a calculation of the electrons' pair interaction (RPA screening on LDA's bands, with Morel-Anderson retardation) run on ZrSc (P-6m2) finished: Coulomb repulsion μ* for phonons of 25 meV = 0.16